Computed values

Crystal, Case, Theory, Remark, Result
CH₂OH/Mo(321) with 1.8 acac nm⁻² preadsorbed, "1.67 nm² cell, acac: acetylacetonate", rev-vdW-DF2, this method missed its lab check on clean surfaces; the layer has a lower arrangement that the search missed, "ΔE_form with CH₄, H₂O and H₂ gases as the energy reference 0.36 eV"
interstitial O near the interface of Hf₀.₅Zr₀.₅O₂/SiO₂ on Si(001), "1.5 Å into the amorphous SiO2 from interface 2, the first interface of SiO2 with Hf0.5Zr0.5O2, bonded to 1 O + 1 Si at charge 0, bonded to 2 Si at charge -2, Fermi level at the VBM of Si, against O2 molecules", HSE06, one site in one model; not checked against measurements, E_f (q = 0) 1.32 eV
OH on EtCp-precovered Rh(211) (1.7 EtCp/nm²), surface cell area 1.78 nm², r2SCAN+rVV10//rev-vdW-DF2, the same calculation in rev-vdW-DF2 missed its lab check on clean surfaces; the slab's lower magnetic state isn't used, formation energy w.r.t. H₂O(g) + H₂(g) -0.69 eV
Hf(CH₃) on Hf/N-terminated HfN(100), -, rev-vdW-DF2, this method missed its lab check, "ΔE_f (vs. Hf(s), CH₄(g), H₂(g)) 1.59 eV"
"SiH₃SiH₂SiH₂ adsorbed on the Cl-precovered (6.9 nm⁻²), Ni/Si-terminated NiSi(111) surface", surface cell area 1.16 nm², r2SCAN+rVV10//rev-vdW-DF2, the same calculation in rev-vdW-DF2 missed its lab check on clean surfaces, formation energy w.r.t. SiH₄(g) + H₂(g) -0.62 eV; coverage-induced change in adsorption energy from the clean surface (positive if weaker) 0.55 eV
nitrogen on the oxygen site near the interface of a-HfO₂ on a-In₃GaZn₂O₈, "2.6 Å into the amorphous In3GaZn2O8 from interface 1, at a site bonded to 3 In + 1 Zn, Fermi level at the VBM of amorphous In3GaZn2O8, against N2 molecules and O2 molecules", r2SCAN, one site in one model; includes a wider rearrangement of the stack; not checked against measurements, E_f (q = +2) 3.62 eV; E_f (q = +1) 4.35 eV
V_Si near the SiO₂/Si₀.₅Ge₀.₅(001) interface (Si₀.₅Ge₀.₅ pseudomorphic to Si), "Si₀.₅Ge₀.₅ side, 2.2 Å from interface 1, Ge_2Si_2 site, E_F at Si₀.₅Ge₀.₅ VBM, Si chemical potential from Si", HSE06, one site in one model; not checked against measurements, E_f (q = -1) 2.20 eV; E_f (q = -2) 2.88 eV
V_In near the Al₂O₃/In-terminated InP(001) interface, "0.2 Å into the InP from interface 1, the upper cation-terminated (001) face of InP against Al2O3, at a site bonded to 3 O + 2 P, Fermi level at the VBM of InP, against tetragonal In", HSE06, one site in one model; includes a wider rearrangement of the stack; a hybrid's energy for a metal is a doubtful reference; not checked against measurements, E_f (q = +3) -0.21 eV; E_f (q = 0) 4.73 eV
atomic Cu adsorbed on Al/Cu-terminated θ-CuAl2(101), -, RPBE//rev-vdW-DF2, the same calculation in rev-vdW-DF2 missed its lab check, ΔE_form vs. Cu(s) -0.13 eV
CH₃C(C)(O)O/Ir(100), -, rev-vdW-DF2, this method missed its lab check, "ΔE_form with CH₄, H₂O and H₂ gases as the energy reference 3.55 eV"
interstitial H defect in the near-interface region of an amorphous Al₂O₃/monolayer MoS₂ stack, "0.4 Å into the monolayer MoS2 from interface 2, bonded to 1 O at charge +1, bonded to 1 Al at charge -1, Fermi level at the VBM of monolayer MoS2, against H2 molecules", HISS, one site in one model; its depth differs with its charge; not checked against measurements, E_f (q = +1) -2.16 eV
oxygen interstitial near the heterointerface of an amorphous SiO₂ film on amorphous InGaZnO₄, "site in a-InGaZnO₄ at 3.7 Å from interface no. 1, bound to 1 O in the +2 state and to 2 Ga plus 1 In in the -2 state, Fermi energy at the a-InGaZnO₄ valence band edge, vs. O₂ molecules", HSE06, one site in one model; includes a wider rearrangement of the stack; its depth differs with its charge; not checked against measurements, E_f (q = +1) 0.04 eV
vacant O site near the interface of orthorhombic-phase Hf₀.₅Zr₀.₅O₂(100) on amorphous Al₂O₃, "4.6 Å into the orthorhombic Hf0.5Zr0.5O2 from interface 2, at a site bonded to 1 Hf + 2 Zr, Fermi level at the VBM of orthorhombic Hf0.5Zr0.5O2, against O2 molecules", HSE06, one site in one model; not checked against measurements, E_f (q = +2) -1.20 eV; E_f (q = +1) 2.40 eV; E_f (q = 0) 6.49 eV; E_f (q = -1) 11.70 eV; E_f (q = -2) 16.77 eV
Al(iPr-amd)(CH3) adsorbed on Al/Cu-terminated η2-CuAl(001) (axes b < c < a), "iPr-amd: N,N'-diisopropylacetamidinate", r2SCAN+rVV10//rev-vdW-DF2, the same calculation in rev-vdW-DF2 missed its lab check, "ΔE_f [Al(s), CH₄(g), NH₃(g), H₂(g) reference] 5.30 eV"
SiHCl2 adsorbed on Ni-terminated δ-Ni2Si(100) (axes b < a < c) precovered with 22.9 Ni per nm², surface cell area 1.05 nm², RPBE//rev-vdW-DF2, the same calculation in rev-vdW-DF2 missed its lab check on clean surfaces, "ΔE_form with HCl, SiH₄ and H₂ gases as the energy reference -2.91 eV; coverage-induced change in adsorption energy from the clean surface (positive if weaker) -0.58 eV"
atomic H on Al–Ni-terminated NiAl(110) in the presence of 3.2 adsorbed PF₃ per nm², surface cell area 0.94 nm², optB88-vdW//rev-vdW-DF2, the same calculation in rev-vdW-DF2 missed its lab check on clean surfaces, formation energy relative to H₂(g) -0.26 eV; coverage-induced change in adsorption energy from the clean surface (positive if weaker) -0.01 eV
atomic H adsorbed on Ru/Si-terminated CsCl-type RuSi(110) precovered with 12.3 Si per nm², 0.97 nm² cell, rev-vdW-DF2, this method missed its lab check on clean surfaces, formation energy relative to H₂(g) -0.26 eV; coverage-induced change in adsorption energy from the clean surface (positive if weaker) -0.03 eV
hydrogen interstitial near the heterointerface of an amorphous Al₂O₃ film on amorphous Si₃N₄, "3.8 Å from interface 2 in a-Si₃N₄, bonded to 1 N for q = +1 and to 1 Si for q = -1, E_F at the VBM of a-Si₃N₄, relative to H₂ molecules", HSE06, "one site in one model; its rebonding leaves an atom further out short of a bond; the H stays a proton, with its electrons on the stack's own atoms; not checked against measurements", E_f (q = 0) 1.15 eV
NiCl* on Al-terminated Ni₂Al₃(101̄1), -, RPBE//rev-vdW-DF2, the same calculation in rev-vdW-DF2 missed its lab check, "ΔE_f (vs. Ni(s), HCl(g), H₂(g)) -2.10 eV"
near-interface O vacancy in a-SiO₂/β-Ga₂O₃(2̄01), "3.8 Å into the β-Ga2O3 from interface 2, at a site bonded to 3 Ga, Fermi level at the VBM of β-Ga2O3, against O2 molecules", HISS, one site in one model; not checked against measurements, E_f (q = +2) -2.34 eV; E_f (q = +1) 1.45 eV; E_f (q = 0) 4.45 eV
interstitial O near the interface of monoclinic HfO2(001) on amorphous SiO2, "2.1 Å into the monoclinic HfO2 from interface 1, bonded to 1 O at charge +2, bonded to 1 Hf + 2 Si at charge -2, Fermi level at the VBM of monoclinic HfO2, against O2 molecules", HISS, one site in one model; its depth differs with its charge; not checked against measurements, E_f (q = +1) -1.00 eV
"SiH₃ on the PF₃-modified NiSi₂(111) slab (silicon termination, initial PF₃ surface density 1.7 per nm²)", surface cell area 1.15 nm², r2SCAN+rVV10//rev-vdW-DF2, the same calculation in rev-vdW-DF2 missed its lab check on clean surfaces; an adsorbed state may be short-lived, formation energy w.r.t. SiH₄(g) + H₂(g) -0.79 eV; coverage-induced change in adsorption energy from the clean surface (positive if weaker) -0.03 eV
atomic Ru adsorbed on Ru(0001) precovered with 3.9 CO per nm², surface cell area 1.02 nm², RPBE//rev-vdW-DF2, the same calculation in rev-vdW-DF2 missed its lab check on clean surfaces, ΔE_form vs. Ru(s) 1.49 eV; coverage-induced change in adsorption energy from the clean surface (positive if weaker) 0.25 eV
interstitial H near the interface of amorphous Y2O3 on amorphous SiO2, "5.6 Å into the amorphous Y2O3 from interface 2, bonded to 1 O + 1 Y at charge +1, bonded to 4 Y at charge -2, Fermi level at the VBM of amorphous Y2O3, against H2 molecules", HISS, one site in one model; not checked against measurements, E_f (q = +1) -3.33 eV